1. W2MoSi3Ge3 in C2: PW91 energy relative to the composition-weighted average of W2MoSi6 and W2MoGe6 in their C222 forms 36.29 meV atom⁻¹
2. W2MoSiGe5 in C2: DFT (PBEsol) energy relative to the composition-weighted average of W2MoSi6 and W2MoGe6 in their C222 forms 17.82 meV atom⁻¹